First-principles data

Within DFT-PBEsol, N substituting for O (site 2 of 8) in Ta2NbSbO10 [Cm] (10% N) is found to have a M_tot per cell of 1 μ_B. Within optB88-vdW, a neutral Cd vacancy (site 4 of 5) in monoclinic Cd5 Te6 Zn1 [Pm, no. 6] (24-site supercell, all Δμ = 0 relative to the elemental phases) is found to have a formation energy E_f of 2.21 eV. Within DFT (LDA), a neutral U vacancy in trigonal Ga1 Pd1 U1 [P31m, no. 157] (27-site supercell, all Δμ = 0 relative to the elemental phases) (remark: doubtful: it includes the strain energy of another functional's geometry) is found to have a formation energy E_f of 1.35 eV. monoclinic F8 Zn2 Zr1(110) surface [C2/m, no. 12] (11.2 Å thick film) was studied in DFT-HSE06, where its electron affinity χ equals 3.33 eV. tetragonal Co1 Ni2 Pt1 Si2 [P4mm, no. 99] was studied in DFT-HSE06, where its density of states N(E) averaged over approximately EF ± 0.4 eV equals 0.401 states/eV per atom. Within DFT-r2SCAN, monoclinic Fe1 P4 Ru1(110) surface [P2/m, no. 10] (9.7 Å thick film) is found to have a workfunction of 5.00 eV. Within MACE-MPA-0 (machine-learned potential), orthorhombic Co4 Hf1 Li6 Ti5 [Amm2, no. 38] is found to have an enthalpy of formation of -0.01 eV/atom. Within r2SCAN+D4, double perovskite Sr2LuBiO6(010) surface (8.9 Å thick film) is found to have an E_vac − E_VBM of 5.76 eV. Neutral Sn on the Si site (site 2 of 3) in tetragonal Si3 Sn2 [I-4m2, no. 119] (30-atom host supercell) was studied in DFT-PBEsol, where its calculated energy gap between occupied and unoccupied states equals 0.000 eV. A sheet of In2TeS [R3m] (1 layer) was studied in HSE06+D3, where its calculated band-gap energy equals 1.63 eV. Within DFT-PBEsol, a (10-10)-oriented slab of Ca2 Ga6 Y1 (~13 Å slab cut parallel to {11-20} of the hexagonal parent structure, with Cd occupying the outermost Ca sites) is found to have a workfunction of 4.56 eV. Within DFT-PBEsol, a neutral Y-on-Fe antisite in Y3Fe4Si4 [I-43m] (33-atom cell) is found to have a density of states N(E) averaged over approximately EF ± 0.4 eV of 0.697 states/eV per atom. L12 NbRu3 was studied in AM05, where its density of states N(E) averaged over approximately EF ± 0.4 eV equals 1.115 states/eV per atom. tetragonal Cu1 Ni1 O2 [I4_122, no. 98] was studied in DFT-HSE06, where its mean atomic volume equals 10.3 Å^3/atom. P substituting for N (site 1 of 2) in HfNb4MoN6 [R3] (1 in 24) was studied in DFT-r2SCAN, where its density of states N(E) averaged over approximately EF ± 0.4 eV equals 0.204 states/eV per atom. Within DFT-PBEsol, monoclinic Mo1 N4 Ta3(110) surface [P2/m, no. 10] (5.0 Å thick film) is found to have a nearest-neighbor distance averaged over all atoms of 2.105 Å, a distance between the top and bottom atomic planes of the slab of 3.805 Å and a shortest interatomic distance of 2.060 Å. A substitutional Ti impurity at the vanadium site in a sheet of Br6 Cd1 V2 (sublattice concentration 1/10) was studied in vdW-DF-cx, where its M_tot per cell equals 29 μ_B and its maximum local spin moment equals 2.798 μ_B. Within HISS, tetragonal Au1 Ga1 Se2 [P4_2/m, no. 84] is found to have a calculated width of the largest electronic gap close to EF of 3.794 eV and a calculated energy gap between occupied and unoccupied states of 3.794 eV. trigonal Sn2 Sr1 Te3 [P-3m1, no. 164] was studied in OFR2 (remark: doubtful: it includes the strain energy of another functional's geometry), where its enthalpy of formation equals -0.76 eV/atom. A neutral H interstitial in Ga2Al3As4Sb [Imm2] (30-atom cell, from the pure elements) was studied in SCAN+rVV10 (remark: doubtful: it includes the strain energy of another functional's geometry), where its formation energy E_f equals 1.85 eV. Au substituting for Si in MgCu2SiSe4 [Pmn21] (1 in 4) was studied in WC, where its calculated width of the largest electronic gap close to EF equals 0.932 eV and its calculated energy gap between occupied and unoccupied states equals 0.000 eV. A substitutional Fe impurity at the Cu site in trigonal Au1 Co1 Cu1 Sn3 [P-3m1, no. 164] (sublattice concentration 1/6) was studied in DFT (LDA) (remark: doubtful: it includes the strain energy of another functional's geometry), where its substitution energy equals 0.39 eV. Within DFT-PBEsol, a substitutional Sn impurity at the Bi site in trigonal Bi2 Sr3 [P-3m1, no. 164] (sublattice concentration 1/12) (remark: doubtful: the k-mesh, or the interpolation on it, may be too coarse) is found to have a M_tot per cell of 0.222 μ_B and a maximum local spin moment of 0.072 μ_B. Within DFT-r2SCAN, tetragonal In1 La4 Mg1 Pt4 [P4/m, no. 83] is found to have a calculated density of 9.862 g/cm³, a nearest-neighbor distance averaged over all atoms of 2.988 Å, a lattice parameter along the a axis of 7.931 Å, a c of 3.949 Å, an average distance from In to its 4 nearest neighbors of 3.193 Å and an average distance from Mg to its 4 nearest neighbors of 2.989 Å.